Compound	Space group	System	Functional	Result	experiment
Cu2MgSiTe4	#121	-	DD-r2SCANH	computed smallest direct gap 1.680 eV	-
ordered Hf0.5Zr0.5S0.75Se1.25	#156	+3% biaxial strain in the (0001) plane	HSE06+D3(BJ)	computed smallest direct gap 1.607 eV; energy relative to the unstrained cell 19.38 meV/atom; mean in-plane stress, positive in tension 4.326 GPa	-
CsNaPH	#156	at 3 GPa	optB88-vdW	computed smallest direct gap 1.807 eV	-
ordered MgS0.5Se0.5	#166	at 10 GPa	HSE06	computed smallest direct gap 4.065 eV	-
B2CO	#122	-	LDA	computed smallest direct gap 3.626 eV	-
Cd2SeTe	I-42d	-	HSE06	computed smallest direct gap 1.426 eV	-
Sr2PtSe	R-3m	on the lattice of Ba2PtSe	GW (G0W0@r2SCAN)	computed smallest direct gap 1.908 eV	-
HfSSe	#11	-	evGW0@r2SCAN	computed smallest direct gap 1.939 eV	-
K2AcLaSe4	#10	-	DSH	computed smallest direct gap 3.918 eV	-
BeSe	#129	-	LDA	computed smallest direct gap 2.387 eV	BeSe (zincblende, F-43m): smallest direct gap 5.5 eV (direct gap at zone centre)
B4 ZnO	-	+1.5% shear strain between [0001] and [11-20]	r2SCAN-L	computed smallest direct gap 0.900 eV	unstrained ZnO (wurtzite, P63mc): band gap 3.2 eV
AuBiF4	#141	-	HSE06	computed smallest direct gap 3.607 eV; hole mass (harmonic mean over directions) 6.184 m_e	-
Zr2PbGeS6Se2	#8	at 6 GPa	HSE06+D3(BJ)	computed smallest direct gap 1.157 eV	-
SrZrF6	#67	on the lattice of BaZrF6	r2SCAN	computed smallest direct gap 6.961 eV	-
Na2LiSb	#216	-	rev-vdW-DF2	computed smallest direct gap 0.975 eV	-
Bi2In2S5O	#1	-	HSE06	computed smallest direct gap 2.442 eV	-